Task: estimate the DFT (PBEsol) result for Hg2Pb3Te5 [C2/m, no. 12].
Answer: energy of formation -0.21 eV per atom

Q: What does DFT-LDA give for Sn5ZnO6 [P4mm, no. 99] (remark: doubtful: it includes the strain energy of another functional's geometry)?
A: The energy of formation is -1.47 eV per atom.

Task: estimate the MACE-MPA-0 (machine-learned potential) result for molybdenum diboride [P63/mmc, no. 194].
Answer: energy of formation -0.45 eV per atom
In the lab, MoB2 (hexagonal, P6/mmm) shows a formation enthalpy of -96.2 kJ/mol (298 K).

Q: What does revTPSS give for RuTa3C2 [P63/mmc, no. 194] (remark: doubtful: it includes the strain energy of another functional's geometry)?
A: The energy of formation is -0.55 eV per atom.

Q: What does DFT (PBE) give for Pt3Zn3SiSn [Amm2, no. 38]?
A: The energy of formation is -0.26 eV per atom.

Q: What does optB88-vdW give for ordered Zr1.5Ti1.5C2 [P3m1, no. 156] (remark: doubtful: it includes the strain energy of another functional's geometry)?
A: The energy of formation is -0.77 eV per atom.

Task: estimate the PET-OMat-S (machine-learned potential) result for ZnIrP2 [R3m].
Answer: energy of formation -0.15 eV per atom

Q: What does DFT (PBEsol) give for Al2GaScO6 [R3, no. 146]?
A: The energy of formation is -2.94 eV per atom.